compound; space group; system; theory; remark; result
gas-phase reaction Ru(EtCp)2 + H2O → Ru(EtCp)(OH) + EtCpH; -; -; CCSD(T)//PBE0-D3(BJ); not checked against measurements; ΔH(298 K) of reaction 283.3 kJ mol⁻¹
amorphous InGaZnO4 cooled from the melt at 270 K/ps; -; "In atom (bonded to 6 O; 3.53 Å from the defect) at an O vacancy holding one H (charge +1; as H on metal; the missing O was bonded to 1 In, 1 Ga and 2 Zn; nearest metals Ga at 1.9 Å, Zn at 2.4 Å, Zn at 2.5 Å, In at 2.8 Å and Ga at 3.3 Å)"; LAK on r²SCAN geometries; "such values missed their lab check, which had only other elements; a learned potential made the glass"; nuclear quadrupole interaction constant C_Q(¹¹⁵In) 180 MHz
tetragonal iridium oxide; P4_2/mnm, tetragonal; Al_i diffusion; DFT-r2SCAN; -; "net Bader charge of the Al atom in the transition state 2.57 e; Al magnetic moment at the saddle point 0.0 μB; saddle-point relaxation volume 11.3 Å^3; nearest aluminum-oxygen distance at the transition state 1.77 angstrom"
gas-phase addition of BH3 to MoOCl3 to form MoH(BH2O)Cl3; -; -; ωB97M-V//ωB97X-D3(BJ); "not checked against measurements; part of the path wasn't followed, so the barrier may be higher"; transition-state enthalpy at 298 K (relative to the separated reactants, doublet path, step 2 of 2) -20.8 kJ/mol
uncovered (110) face of molybdenum; -; "surface Mo atom (bonded to H and 10 Mo, and to S of the adsorbate; 0.1 Å above the adsorbate-free surface's top heavy atom) beside reacted PhSH (split into C6H5S (on Mo) and H (on Mo)), areal coverage of 0.89 per square nanometer"; r²SCAN ΔSCF on r²SCAN+rVV10 geometries; "its lab check passed, but had no case like this; other products may be lower"; "Fermi-referenced Mo 3d5/2 XPS binding energy calibrated to a single measured peak 227.83 eV; Mo 3d5/2 BE shift from the substrate signal -0.07 eV; Mo 3d5/2 BE shift from the substrate line (initial-state part only) 0.09 eV; ΔBE_final(Mo 3d5/2) vs. substrate peak -0.16 eV"
one additional O atom incorporated in an amorphous Ta50Si20N30 matrix; -; single supercell, lowest-energy position, d(Ta) = 2.04, 2.13, 2.22, 2.43 Å; DFT-r2SCAN; a learned potential made the glass; "Bader charge QB of oxygen -1.28 e; approximate partial atomic volume of oxygen 4.8 Å^3; maximum host-atom displacement (N atom) 1.45 angstrom"
gas-phase reaction ZnCl(OiPr) → ZnCl(OH) + propene; -; -; transition-state theory on PBE0-D3(BJ); not checked against measurements; "log10 of the high-pressure-limit unimolecular rate constant k∞ in s⁻¹ at 200 °C -13.0; log10 of the high-pressure-limit unimolecular rate constant k∞ in s⁻¹ at 300 °C -8.2; log10 of the high-pressure-limit unimolecular rate constant k∞ in s⁻¹ at 400 °C -4.8"
inward diffusion of O at the ferromagnetic Ni(111) surface; -; 2.1 O atoms/nm², from its most stable site up to 2.15 Å deep to that 2.15 to 4.3 Å deep; RPBE on rescaled rev-vdW-DF2 geometries; -; overall activation energy (no ZPE) 1.56 eV
freestanding (001)-oriented brookite (Pbca) TiO2 film 6 cation layers thick; -; indices based on a 9.2 × 5.4 × 5.1 Å unit cell, +2% in-plane biaxial strain, no adsorbates; r²SCAN+rVV10; "the same calculation in HSE06 missed its lab check; the k-mesh can miss a band edge"; mean bulk-based ionization potential (IP) of the top and bottom surfaces 7.49 eV
β-Si3N4(0001) with 6.0 OH and 6.0 NH per nm²; -; etch step (*N)2(*NH)Si(OH) + HF(g) → (*N)2(*NH)SiF + H2O(g) (HF replacing OH, with a neighbouring group of the surface as the proton's relay), 1.50 nm² cell; rev-vdW-DF2//r²SCAN+rVV10; "r2SCAN+rVV10 missed its lab check on barriers; a higher saddle may lie on the way; the saddle covers only a later part of the step; the surface is metastable, as it has a lower form"; "energy barrier from the adsorbed reactants to the transition state 1.76 eV; transition state energy ETS referenced to the free reactants 1.22 eV"
one CO molecule on free-standing monolayer h-BN with a ten-atom hole (two fused rings) whose 8 rim atoms each carry one H; -; the relaxed defect's two sides differ, and one is called the upper; rev-vdW-DF2 on r²SCAN+rVV10 geometries; r2SCAN+rVV10 missed its lab check on the few such cases measured; adsorption energy (in its physisorption well on the upper side, negative if bound) -0.130 eV
reaction Si3H8* → SiH3SiH2* + SiH3* on Si-terminated C54-TiSi2(111) precovered with 8.8 Si per nm²; -; slab area 1.36 × 10⁻¹⁴ cm² per cell; rev-vdW-DF2; "this method missed its lab check on clean surfaces' barriers; it binds differently on the clean surface"; transition-state destabilisation relative to the clean surface, both energies referenced to the gas (positive = less stable) 0.88 eV
reconstruction of the clean β-phase Ga2O3 (010) face, decorated with 20.4 hydrogen adatoms per nm²; -; removal of one surface atom as H2O(g), periodic surface cell, 1.37 nm² in area; r²SCAN+rVV10; "not checked against measurements; a rebuilt layer, which a real surface needn't reach; an upper bound"; E_removal (easiest site found, any ligands from the surface) 0.64 eV
scission of chemisorbed RuH(PF3)3 into adsorbed Ru(PF3)3 and adsorbed H on CsCl-type RuSi(110) with Ru/Si termination; -; -; harmonic transition-state theory on RPBE//rev-vdW-DF2; -; "log10 k_fwd (s⁻¹) at 200 °C 4.0; log10 k_fwd (s⁻¹) at 300 °C 5.7; log10 k_fwd (s⁻¹) at 400 °C 7.0; log10 kb (s⁻¹ per site, unit coverages) at 300 °C 5.8"
coincidence interface of Al(111) with Ti-terminated TiN(111); -; 13:12 surface unit cells, twist angle 16.1°, in-plane strain in TiN of -1.7% and -1.7%; DFT-r2SCAN; an idealized interface; "lowest formation energy of an interfacial Al vacancy (against bulk Al) 0.66 eV; lowest formation energy of an interfacial Al interstitial (against bulk Al) 1.68 eV"
iodine transfer from adsorbed TiI4 to the Si-terminated TiSi(210) surface (b < c < a setting) to form adsorbed TiI3; -; -; RPBE//rev-vdW-DF2; -; "transition-state energy relative to the adsorbed reactant 0.02 eV; energy of the activated complex relative to the reactant in the gas phase -1.03 eV"